Calculated properties

## FeCuYBaO$_{5}$ (P4mm), at 300 K
r2SCAN+U results
median speed of the phonons responsible for heat conduction along the easiest heat-flow direction: 2.4 km/s
median lifetime of phonons carrying heat along the best-conducting direction: 4.9 ps

## CrNaSeS (R3m), at 300 K
r2SCAN results
median speed of the phonons responsible for heat conduction along the hardest heat-flow direction: 1.6 km/s
median heat-carrier lifetime in the least thermally conductive direction: 11 ps

## CdI2-type ZrSe$_{2}$, at 300 K
r2SCAN+rVV10 results
median speed of the phonons responsible for heat conduction along the easiest heat-flow direction: 2.3 km/s
median lifetime of phonons carrying heat along the best-conducting direction: 16 ps

## Cr$_{4}$SrSe$_{8}$ (R-3m), at 300 K
r2SCAN+rVV10 results
median speed of the phonons responsible for heat conduction along the easiest heat-flow direction: 1.7 km/s
median lifetime of phonons carrying heat along the best-conducting direction: 13 ps

## 1T-HfTe$_{2}$ (P-3m1), at 600 K
r2SCAN+rVV10 results
median speed of the phonons responsible for heat conduction along the easiest heat-flow direction: 1.4 km/s
median lifetime of phonons carrying heat along the best-conducting direction: 11 ps

## ordered Sn$_{0.5}$Ge$_{0.5}$S (Pmc2$_{1}$), at 600 K
r2SCAN+rVV10 results
median speed of the phonons responsible for heat conduction along the hardest heat-flow direction: 1.6 km/s
median heat-carrier lifetime in the least thermally conductive direction: 7.5 ps

## Bi$_{2}$Pb$_{2}$Te$_{5}$ (P-3m1), at 300 K
r2SCAN+rVV10 results
median speed of the phonons responsible for heat conduction along the easiest heat-flow direction: 0.77 km/s
median lifetime of phonons carrying heat along the best-conducting direction: 16 ps

## ZnMnLa$_{2}$As$_{2}$O$_{2}$ (P-4m2), at 600 K
r2SCAN results
median speed of the phonons responsible for heat conduction along the hardest heat-flow direction: 1.9 km/s
median heat-carrier lifetime in the least thermally conductive direction: 21 ps